Computed values

With PBEsol on r2SCAN+rVV10 geometries, we obtain for a freestanding (101)-oriented tetragonal ZrO2 (P42/nmc) thin film with a thickness of 6 cation layers (indexed on a 3.6 × 3.6 × 5.2 Å cell, bare, doped with 1 Al for Zr and 1 F for O per 45 Å² cell, dopants in the middle layers) (remark: not checked against measurements) a solution energy per aluminium atom from corundum and HF, releasing monoclinic ZrO2 and H2O of 0.234 eV per Al and an absolute value of the change in the vacuum potential jump on dopant incorporation of 0.04 eV.
Calculations on a free-standing (010) film of 6 cation layers cut from polar orthorhombic (Pca21) HfO2 (polar axis c, 2×1 cell, bare, doped with 1 Al for Hf and 1 interstitial H per 53 Å² cell, dopants in the middle layers) with one-shot HSE06 on r2SCAN+rVV10 orbitals and geometries (remark: not checked against measurements) yield a reaction energy for Al doping that consumes corundum and H2O and yields monoclinic HfO2 of 0.521 eV per Al.
Calculations on the 6-cation-layer rutile (P42/mnm) TiO2(110) slab in vacuum (p(2×1), clean surfaces, 1 substitutional Al at Ti sites with 1 F at O sites per 38 Å² cell, dopants in the second cation layer from the surface) with PBEsol on r2SCAN+rVV10 geometries (remark: not checked against measurements) yield a solution energy (taking up corundum and HF and giving off rutile TiO2 and H2O) of -0.512 eV per Al and a change in vacuum-level offset upon doping (face nearer the dopants minus far face) of -0.06 eV.